Computed values

- Hf7Ta5N18 (space group P3): DFT-r2SCAN (remark: the magnetic order is undecided) largest atom-resolved magnetic moment 0.14 μB, magnetisation μ_0M 0.03 T, absolute value of the spin polarization at E_F 85 %
- CdTe (space group Pa-3): a fit to the RPA's screening (on r²SCAN's bands) reciprocal screening length 1.16 Å⁻¹
- Fe11YB (space group P4/nmm, no. 129): DFT-r2SCAN bulk modulus B_0 140 GPa
- TcGa15ON15 (space group Cm, no. 8): DFT-HSE06 theoretical energy band gap 1.08 eV
- LiNb12C9O6 (space group P-31m): DFT-r2SCAN magnetic moment 0.00 μ_B/atom
- Ge2VO6 (space group Cmmm, no. 65): r²SCAN+U V/N 9.5 A^3/atom
- Ga2Al2C (space group R-3m): DFT-r2SCAN density ρ 4.90 g/cm3, formation energy with respect to competing phases 69 meV/atom, E_coh 4.13 eV/atom, total DOS at the Fermi energy 0.22 per eV per atom
- NbCu3Po4 (space group P-43m): r²SCAN+rVV10 (remark: with spin-orbit coupling) formation energy with respect to competing phases 89 meV/atom